LDA predicts that CdZnV2O7 (space group #5) ((001) biaxial strain, ε = +0.75%) has a lattice constant a of 6.622 Å, a lattice constant b of 8.684 Å, a lattice constant c of 4.891 Å, a density of 4.738 g/cm³, a mean distance to the nearest neighbour of 1.774 Å and a shortest distance from Zn to its first shell of neighbours of 2.045 Å. PBE gives MnCoNi4Al4 (space group #99) ((001) biaxial strain, ε = +2%) a lattice constant a of 2.956 Å, a lattice constant c of 14.03 Å, a density of 6.188 g/cm³, a mean distance to the nearest neighbour of 2.506 Å, a shortest distance from Mn to its first shell of neighbours of 2.496 Å and a longest distance from Mn to its first shell of neighbours of 2.956 Å. rev-vdW-DF2 predicts that WSeTe (space group P-6m2) (-0.5% biaxial strain in the (0001) plane) has a lattice constant a of 3.398 Å, a lattice constant c of 13.65 Å, a density of 9.500 g/cm³, a mean distance to the nearest neighbour of 2.641 Å, a shortest distance from Se to its first shell of neighbours of 2.566 Å and a longest distance from Se to its first shell of neighbours of 2.566 Å. PBE predicts that In2GaAlP2As2 (space group Pm) (Pm order with 62% unlike pairs) has a lattice constant a of 6.776 Å, a lattice constant b of 4.109 Å, a lattice constant c of 7.154 Å, a density of 4.487 g/cm³ and a mean distance to the nearest neighbour of 2.466 Å. When unstrained BN (w-BN, P63mc) is measured, a = 2.55, c = 4.213 Å (298 K, X-ray structural analysis). When unstrained BN (wurtzite, P63mc) is measured, the density is 3.48 g/cm³ (300 K). PBEsol gives wurtzite boron nitride ((11-20) biaxial strain, ε = -0.8%) a lattice constant a of 2.528 Å, a lattice constant c of 4.172 Å, a density of 3.551 g/cm³, a mean distance to the nearest neighbour of 1.549 Å, a shortest distance from N to its first shell of neighbours of 1.549 Å and a longest distance from N to its first shell of neighbours of 1.562 Å. r2SCAN gives TiTa5Ru6 (space group #10) (pressure: 6 GPa) a lattice constant a of 5.374 Å, a lattice constant b of 4.330 Å, a lattice constant c of 7.892 Å, a density of 14.17 g/cm³, a mean distance to the nearest neighbour of 2.624 Å and a shortest distance from Ta to its first shell of neighbours of 2.609 Å. PBE gives Cd2ZnTe3 (space group #156) ((0001) biaxial strain, ε = -1.2%) a lattice constant a of 4.518 Å, a lattice constant c of 11.35 Å, a density of 5.571 g/cm³, a mean distance to the nearest neighbour of 2.759 Å, a shortest distance from Cd to its first shell of neighbours of 2.821 Å and a longest distance from Cd to its first shell of neighbours of 2.855 Å. Measurements on unstrained CsAuCl3 (tetragonal distorted perovskite, I4/mmm) find a = 7.495, c = 10.88 Å (powder X-ray diffraction). PBEsol predicts that tetragonal CsAuCl3 perovskite (under uniaxial strain of +1.6% in the [001] direction) has a lattice constant a of 7.311 Å, a lattice constant c of 11.00 Å, a density of 4.927 g/cm³, a mean distance to the nearest neighbour of 2.592 Å, a shortest distance from Au to its first shell of neighbours of 2.299 Å and a longest distance from Au to its first shell of neighbours of 2.331 Å. PBE gives ordered Ge0.25Si0.75 (space group #160) (pressure: 1.5 GPa) a lattice constant a of 3.897 Å, a lattice constant c of 19.08 Å, a density of 3.115 g/cm³, a mean distance to the nearest neighbour of 2.370 Å, a shortest distance from Si to its first shell of neighbours of 2.354 Å and a longest distance from Si to its first shell of neighbours of 2.417 Å. PBEsol predicts that MgZn4O5 (space group P3m1) (+3% uniaxial strain along [1-100]) has a lattice constant a of 3.311 Å, a lattice constant c of 25.72 Å, a density of 5.085 g/cm³, a mean distance to the nearest neighbour of 1.979 Å, a shortest distance from Zn to its first shell of neighbours of 1.980 Å and a longest distance from Zn to its first shell of neighbours of 1.992 Å. PBEsol predicts that RuCo5 (space group #12) ((100) biaxial strain, ε = -2%) has a lattice constant a of 13.00 Å, a lattice constant b of 2.443 Å, a lattice constant c of 4.237 Å, a density of 10.34 g/cm³, a mean distance to the nearest neighbour of 2.426 Å and a shortest distance from Co to its first shell of neighbours of 2.413 Å. PBEsol predicts that MnFe2Ni9 (space group #164) (under uniaxial strain of +0.75% in the [1-100] direction) has a lattice constant a of 4.967 Å, a lattice constant c of 6.048 Å, a density of 8.975 g/cm³, a mean distance to the nearest neighbour of 2.458 Å, a shortest distance from Fe to its first shell of neighbours of 2.462 Å and a longest distance from Fe to its first shell of neighbours of 2.484 Å.